{"compound": "La3Ag2Al7", "space_group": "No. 166", "method": "GGA-PBEsol", "E_f [eV per atom]": -0.48}
{"compound": "Sc3RhGaAl2Sn2", "space_group": "Amm2", "method": "SevenNet-0 (machine-learned potential)", "E_f [eV per atom]": -0.71}
{"compound": "MgCdZnSe3", "space_group": "No. 186", "method": "GGA-PBEsol", "E_f [eV per atom]": -0.79}
{"compound": "MgIn2SiO6", "space_group": "I4/m", "method": "MACE-MPA-0 (machine-learned potential)", "E_f [eV per atom]": -2.10}
{"compound": "Ti3Se4STe", "space_group": "No. 8", "method": "HSE06+D3(BJ)", "remark": "doubtful: it includes the strain energy of another functional's geometry", "E_f [eV per atom]": -1.23}
{"compound": "ScBi4SbTe9", "space_group": "No. 8", "method": "MS-B86bl", "remark": "doubtful: it includes the strain energy of another functional's geometry", "E_f [eV per atom]": -0.36}
{"compound": "In3Se2", "space_group": "No. 166", "method": "GGA-PBEsol", "E_f [eV per atom]": -0.37}
{"compound": "CoCu3Au4In4", "space_group": "P2/m", "method": "r²SCAN", "E_f [eV per atom]": -0.06}
{"compound": "LaZrPd2", "space_group": "P4/mmm", "method": "PET-OMat-S (machine-learned potential)", "E_f [eV per atom]": -0.67}
{"compound": "Ag4Cd2Ge2SeSTe6", "space_group": "No. 6", "method": "MS1", "remark": "doubtful: it includes the strain energy of another functional's geometry", "E_f [eV per atom]": -0.19}
{"compound": "Ni3RuCo4Si3Ge", "space_group": "No. 6", "method": "r²SCAN", "E_f [eV per atom]": -0.33}
{"compound": "TiVO4", "space_group": "No. 109", "method": "r²SCAN", "E_f [eV per atom]": -2.95}
{"compound": "BaCa2Mg", "space_group": "No. 123", "method": "r²SCAN", "E_f [eV per atom]": 0.00}
{"compound": "ZrVS4", "space_group": "No. 7", "method": "GGA-PBEsol", "E_f [eV per atom]": -1.13}
{"compound": "Ru7Rh5", "space_group": "No. 187", "method": "r²SCAN-L", "E_f [eV per atom]": 0.00}
{"compound": "Ni2Nb4S8TeSe3", "space_group": "P1", "method": "r²SCAN", "remark": "doubtful: it includes the strain energy of another functional's geometry", "E_f [eV per atom]": -0.89}